Computed values

At the r2SCAN+rVV10 level, a P atom (bonded to 3 F and Pt; one of 4 alike) of gaseous tetrakis(trifluorophosphine)platinum (Pt(PF3)4) (single molecule in vacuum) shows a P–F bond length of 1.56 Å and a P–Pt bond length of 2.22 Å.